Computed values

amorphous Si3N4 with 4.3 NH2 and 4.3 NH per nm², pinacolborane adsorbed, 1.16 nm² cell
functional: r²SCAN+rVV10
remark: one patch of a glass that a learned potential made; the slab has a lower form
nearest-neighbour distance from the molecule's B to surface N: 1.66 Å
nearest-neighbour distance from the molecule's O to surface H: 2.18 Å
maximum relative elongation of the molecule's B–O bonds on adsorption: 7 %
net Bader charge of the adsorbed molecule: -0.07 e